We ran BEEF-vdW on TiBi4 (space group Ibam, no. 72) and found that its volume is 30 Å³ per atom.

We ran r²SCAN on NaFe2BiO6 (space group R3, no. 146) (spins ferromagnetic) and found that its magnetic moment is 0.8 μB per atom.

We ran LAK on NbVI6 (space group P-31m, no. 162) and found that its calculated band gap is 0.2 eV.

When Au4MnSe4 (space group I-42m, no. 121) is calculated with PBEsol+DMFT, the largest lasting moment of a d shell in the paramagnet is 4.092 μB and the largest instantaneous moment of a d shell is 4.172 μB.

When Y2IrZn (space group P4/mmm, no. 123) is calculated with HSE06, the formation energy is -0.7 eV per atom.

When HfW2S8 (space group P-3m1, no. 164) is calculated with r2SCAN+D3(BJ), the volume is 25 Å³ per atom.

When Hf2SnS4Se2 (space group P3m1) is calculated with SevenNet-l3i5+D3(BJ) (machine-learned potential), the bulk modulus is 39 GPa.

We ran r²SCAN on SiCoGe (space group Pnma, no. 62) and found that its density of states within about 0.4 eV of the Fermi level is 0.565 states/eV per atom.

When CsAu (space group Pm-3m) (at 8 GPa) is calculated with WC, the hole mass (harmonic mean over directions) is 0.033 m_e.

We ran r²SCAN on Ti2Ir (space group Fd-3m, no. 227) (remark: doubtful: it includes the strain energy of another functional's geometry) and found that its formation energy is -0.7 eV per atom.

When a sheet of AlSe (+2% biaxial strain in its plane) is calculated with LDA, the lowest optical phonon at the zone centre (negative if imaginary) is 59.48 cm⁻¹.

When HfTaGe (space group P4/nmm, no. 129) is calculated with PBEsol, the volume is 18 Å³ per atom.